Simulation summary

When orthorhombic BeCd4Se2Te3 [#44] is calculated with DFT (PBEsol), the directionally averaged hole effective mass (harmonic mean) is 0.184 m₀.
We ran DFT (PBE) on an atomically thin sheet of indium monosulfide (InS) and found that its directionally averaged hole effective mass (harmonic mean) is 0.570 m₀.
When ilmenite-type zinc metatitanate is calculated with rev-vdW-DF2, the directionally averaged hole effective mass (harmonic mean) is 1.424 m₀.
We ran PBE+D3(BJ) on InGaAl2O6 [R3] (-3.6% biaxial strain in the (0001) plane) and found that its directionally averaged hole effective mass (harmonic mean) is 2.041 m₀, its energy relative to the unstrained structure is 41.21 meV/atom and its average in-plane stress (σxx + σyy)/2 (tensile > 0) is -19.42 GPa.
When tetragonal aluminum niobate (AlNbO4) [#115] is calculated with DFT (PBE) (remark: doubtful), the directionally averaged hole effective mass (harmonic mean) is 1.055 m₀.
We ran DFT (PBE) on Pb2Mg3S4Se [Imm2] and found that its directionally averaged hole effective mass (harmonic mean) is 1.389 m₀.
We ran DFT (PBE) on rhombohedral SnSi7C8 [#160] and found that its directionally averaged hole effective mass (harmonic mean) is 0.610 m₀.
When monoclinic Zn5Mg3Te8 [#6] is calculated with DFT (PBE), the directionally averaged hole effective mass (harmonic mean) is 0.352 m₀.
We ran DFT (PBEsol) on hexagonal Mg4AsBr5 [#189] and found that its directionally averaged hole effective mass (harmonic mean) is 1.545 m₀.
When orthorhombic sodium hydroxide (NaOH) [#57] is calculated with RPBE, the directionally averaged hole effective mass (harmonic mean) is 1.624 m₀.
When an atomically thin sheet of Ge2SSe (isotropic in-plane strain of -2%) is calculated with WC, the directionally averaged hole effective mass (harmonic mean) is 0.111 m₀, the energy relative to the unstrained structure is 7.940 meV/atom and the average in-plane stress (tensile positive) is -1.657 N/m.
We ran DFT (PBE) on cubic HfSr2GeO6 [#225] (remark: doubtful) and found that its directionally averaged hole effective mass (harmonic mean) is 1.193 m₀.
When monoclinic WZrBi2O8 [#5] is calculated with DFT (PBE), the directionally averaged hole effective mass (harmonic mean) is 0.699 m₀.
We ran DFT (r2SCAN) on tetragonal PZT 50/50 (Pb2ZrTiO6) [#87] and found that its directionally averaged hole effective mass (harmonic mean) is 0.667 m₀.
When K2Sn2Se5 [C2/c] is calculated with DFT (r2SCAN), the directionally averaged hole effective mass (harmonic mean) is 1.022 m₀.
We ran rev-vdW-DF2 on alpha-molybdenum ditelluride (pressure: 0.5 GPa) and found that its directionally averaged hole effective mass (harmonic mean) is 1.480 m₀.